## SnCSi [P3m1]
DFT-LDA results
remark: doubtful: the cell is unstable against strain in DFT
elastic constant C11: 189.4 GPa
elastic constant C12: 62.29 GPa
elastic constant C13: 55.93 GPa
elastic constant C33: -14.05 GPa
elastic constant C44: -70.21 GPa

## Al2Ni3CuTi2 [P-4m2]
EAM (force field) results
elastic constant C11: 167.3 GPa
elastic constant C12: 34.63 GPa
elastic constant C13: 101.5 GPa
elastic constant C33: 98.42 GPa
elastic constant C44: 65.79 GPa

## GdTaSbO [P4/nmm]
SevenNet-l3i5 (machine-learned potential) results
elastic constant C11: 134.4 GPa
elastic constant C12: 135.5 GPa
elastic constant C13: 76.40 GPa
elastic constant C33: 73.29 GPa
elastic constant C44: 41.68 GPa

## Ba2MgO3 [P-3m1]
DFT (PBEsol) results
remark: doubtful: the cell is unstable against strain in DFT
elastic constant C11: 90.62 GPa
elastic constant C12: 96.75 GPa
elastic constant C13: 61.06 GPa
elastic constant C33: 176.3 GPa
elastic constant C44: 46.07 GPa

## SnCu2Mg [Fm-3m]
PET-OMAD-S (machine-learned potential) results
elastic constant C11: 79.98 GPa
elastic constant C12: 90.54 GPa
elastic constant C44: 41.64 GPa

## W2NbZrGe2 [P4mm]
HSEsol results
remark: doubtful: the cell is unstable against strain in DFT
elastic constant C11: 225.4 GPa
elastic constant C12: 288.3 GPa
elastic constant C13: 127.5 GPa
elastic constant C33: 411.7 GPa
elastic constant C44: 90.33 GPa

## Ag4HF3 [Pm-3m]
PET-MAD-S 1.6+D3(BJ) (machine-learned potential) results
elastic constant C11: 106.4 GPa
elastic constant C12: 64.08 GPa
elastic constant C44: -7.96 GPa

## Nb3Sr2KO10 [P4/mmm]
SevenNet-l3i5 (machine-learned potential) results
remark: doubtful: the cell is unstable against strain in DFT
elastic constant C11: 255.2 GPa
elastic constant C12: 35.29 GPa
elastic constant C13: 51.35 GPa
elastic constant C33: 111.0 GPa
elastic constant C44: -51.71 GPa

## Ge2N2S [I4/mmm]
HSE06 hybrid DFT results
remark: doubtful: the cell is unstable against strain in DFT
elastic constant C11: 169.4 GPa
elastic constant C12: 232.7 GPa
elastic constant C13: 38.60 GPa
elastic constant C33: 365.5 GPa
elastic constant C44: 32.29 GPa

## MoTi3 [P4/nmm]
HSE06 hybrid DFT results
remark: doubtful: the cell is unstable against strain in DFT
elastic constant C11: 226.1 GPa
elastic constant C12: 75.29 GPa
elastic constant C13: 94.79 GPa
elastic constant C33: 152.0 GPa
elastic constant C44: -138.7 GPa

## Ag2SbAlSe4 [I-4]
PET-OMat-S (machine-learned potential) results
elastic constant C11: 50.65 GPa
elastic constant C12: 40.73 GPa
elastic constant C13: 40.26 GPa
elastic constant C33: 56.82 GPa
elastic constant C44: -16.35 GPa

## Ag8SF6 [R-3]
PET-MAD-S 1.6 (machine-learned potential) results
elastic constant C11: 68.77 GPa
elastic constant C12: 67.22 GPa
elastic constant C13: 66.93 GPa
elastic constant C33: 80.47 GPa
elastic constant C44: -4.66 GPa